Simulation summary

We ran r2SCAN meta-GGA on a substitutional sodium impurity at the indium site in CuAl2-type AgIn2 (1 out of 16) and found that its average distance from the dopant site to its 15 nearest neighbors is 3.387 angstrom and its lattice volume change on a per-atom basis is 0.196 %.